Simulation summary

We ran r2SCAN meta-GGA on Cu$_2$ZnSiTe$_2$Se$_2$ (Fmm2) and found that its rms displacement along one axis at 298 K (Cu) is 0.126 Å, its rms displacement along one axis at 298 K (Zn) is 0.121 Å, its rms displacement along one axis at 298 K (Si) is 0.092 Å, its rms displacement along one axis at 298 K (Te) is 0.097 Å and its rms displacement along one axis at 298 K (Se) is 0.097 Å.

We ran r2SCAN meta-GGA on NaZn(CO$_3$)(OH) (Pc) and found that its rms displacement along one axis at 298 K (Na) is 0.137 Å, its rms displacement along one axis at 298 K (Zn) is 0.108 Å, its rms displacement along one axis at 298 K (H) is 0.156 Å, its rms displacement along one axis at 298 K (C) is 0.103 Å and its rms displacement along one axis at 298 K (O) is 0.119 Å.

We ran r2SCAN+U on Mn$_2$Ti$_3$O$_8$ (C2/m) and found that its rms displacement along one axis at 298 K (Mn) is 0.084 Å, its rms displacement along one axis at 298 K (Ti) is 0.081 Å and its rms displacement along one axis at 298 K (O) is 0.080 Å.

When SrVTeO6 (P312) is calculated with r2SCAN meta-GGA, the rms displacement along one axis at 298 K (Sr) is 0.092 Å, the rms displacement along one axis at 298 K (V) is 0.077 Å, the rms displacement along one axis at 298 K (Te) is 0.071 Å and the rms displacement along one axis at 298 K (O) is 0.092 Å.